DFT results

Q: What does PBEsol on r2SCAN geometries give for an added Rh atom in a-Zr41Si11N48 (initially placed in the largest voids and relaxed, averaged over sites) (remark: not checked against measurements; a learned potential made the glass)?
A: The solution energy relative to bulk Rh is -0.24 eV.

Q: What does DFT-r2SCAN give for an added Ag atom in a-Ti47N33O20 (initially placed in the largest voids and relaxed, averaged over sites) (remark: not checked against measurements; a learned potential made the glass)?
A: The solution energy relative to bulk Ag is 2.47 eV.

Task: estimate the rev-vdW-DF2 on r2SCAN+rVV10 geometries result for one HCl molecule in fluorosilicate glass (SiOF) with 7% F (modelled as Si36F8O68) (at one cell's lowest site, centred 3.23 Å from the nearest atom of the undisturbed glass, closest contact H to F 2.10 Å) (remark: not checked against measurements; the glass is a bond-switching model).
Answer: gas insertion energy E_ins (w.r.t. the free gas, negative for binding) -0.41 eV

Q: What does PBE0-D3(BJ) on r2SCAN+rVV10 geometries give for one Ne atom in amorphous SiCN:H dielectric whose H atomic fraction is 39% (represented by Si36N22C28H54) (most favorable site in one cell, center to nearest glass atom 2.67 Å before insertion, shortest contact after insertion 2.67 Å for Ne–H) (remark: not checked against measurements; the glass is a bond-switching model)?
A: The gas insertion energy E_ins (w.r.t. the free gas, negative for binding) is -0.09 eV.